DFT results

- indium nitride InN, substitutional Si impurity at the N site (Si_N), 12.5% Si doping: LDA lattice parameter a 3.574 angstrom, unit cell dimension c 5.910 angstrom, average of the 4 shortest interatomic distances from the doping site 2.429 angstrom, atomic volume change ΔΩ/Ω_0 7.613 %
- NaLuS2 [R-3m], Bi substituting for Lu, 1 in 7: PBEsol lattice parameter a 3.880 angstrom, unit cell dimension c 19.79 angstrom, average of the 6 shortest interatomic distances from the doping site 2.781 angstrom, atomic volume change ΔΩ/Ω_0 1.678 %
- tetragonal Pb4SSe3 [P4/mmm, tetragonal]: PBEsol lattice parameter a 4.279 angstrom, unit cell dimension c 12.14 angstrom, theoretical density 8.202 g/cm³, average nearest-neighbor distance 3.004 angstrom, minimum distance between any two atoms 2.973 angstrom
- trigonal ZnCd2Se2Te [P3m1, trigonal]: r²SCAN lattice parameter a 4.334 angstrom, unit cell dimension c 10.61 angstrom
- HfSSe, sheet: LDA lattice parameter a 3.620 angstrom, b lattice parameter 18.77 angstrom, thickness excluding van der Waals radii 3.172 angstrom
- monoclinic B6P5As [Cm, monoclinic], substitutional Si impurity at the P site (Si_P) (site 4 of 5), site fraction 1/15: r²SCAN lattice parameter a 10.74 angstrom, b lattice parameter 3.237 angstrom, unit cell dimension c 9.170 angstrom, average of the 4 shortest interatomic distances from the doping site 2.016 angstrom, atomic volume change ΔΩ/Ω_0 0.396 %
- CaC2-II [C2/c, monoclinic], substitutional N impurity at the C site (N_C), 6.25% N doping: r²SCAN lattice parameter a 6.615 angstrom, b lattice parameter 4.164 angstrom, unit cell dimension c 7.166 angstrom, average distance from the dopant atom to the nearest neighboring atom 1.188 angstrom, atomic volume change ΔΩ/Ω_0 -1.982 %
- monoclinic tungsten chromium boride WCrB8 [C2/m, monoclinic], substitutional C impurity at the B site (C_B) (site 2 of 4), 4.17% C doping: PBE lattice parameter a 7.444 angstrom, b lattice parameter 2.930 angstrom, unit cell dimension c 7.423 angstrom, average of the 4 shortest interatomic distances from the doping site 1.752 angstrom, atomic volume change ΔΩ/Ω_0 -0.506 %
- orthorhombic GeSi3 [Amm2, orthorhombic], substitutional Al impurity at the Ge site (Al_Ge), +0.75% (11-20) epitaxial strain, dopant fraction 1/8: PBEsol lattice parameter a 12.88 angstrom, b lattice parameter 3.855 angstrom, unit cell dimension c 6.756 angstrom, average of the 4 shortest interatomic distances from the doping site 2.428 angstrom, atomic volume change ΔΩ/Ω_0 -0.132 %
- trigonal PtSSe [P3m1, trigonal], substitutional Al impurity at the Pt site (Al_Pt) (next to 6 Se), site fraction 1/8: PBE+D3(BJ) lattice parameter a 3.625 angstrom, unit cell dimension c 10.25 angstrom, average of the 6 shortest interatomic distances from the doping site 2.523 angstrom, atomic volume change ΔΩ/Ω_0 -1.391 %
- monoclinic hafnium zirconium nitride HfZr3N4 [C2/m, monoclinic]: PBEsol lattice parameter a 14.01 angstrom, b lattice parameter 3.204 angstrom, unit cell dimension c 10.66 angstrom
- CaZrSb2 [R-3m]: PBE lattice parameter a 4.209 angstrom, unit cell dimension c 22.12 angstrom, theoretical density 5.502 g/cm³, average nearest-neighbor distance 3.003 angstrom, minimum distance between any two atoms 2.954 angstrom
- trigonal Hf2S2SeTe [P3m1, trigonal]: rVV10 lattice parameter a 3.775 angstrom, unit cell dimension c 12.42 angstrom
- trigonal Mg2SSe [P3m1, trigonal], substitutional As impurity at the S site (As_S) (site 1 of 2), site fraction 1/8: r²SCAN lattice parameter a 4.144 angstrom, unit cell dimension c 13.28 angstrom, average of the 4 shortest interatomic distances from the doping site 2.600 angstrom, atomic volume change ΔΩ/Ω_0 1.419 %
- rhombohedral lithium tin arsenide LiSn2As2 [R-3m, rhombohedral]: PBEsol lattice parameter a 3.984 angstrom, unit cell dimension c 24.90 angstrom, theoretical density 5.738 g/cm³, average nearest-neighbor distance 2.712 angstrom, minimum distance between any two atoms 2.694 angstrom
- orthorhombic CdZn2S2Se [Imm2, orthorhombic]: PBE lattice parameter a 3.992 angstrom, b lattice parameter 4.021 angstrom, unit cell dimension c 17.22 angstrom, theoretical density 4.641 g/cm³, average nearest-neighbor distance 2.424 angstrom, minimum distance between any two atoms 2.378 angstrom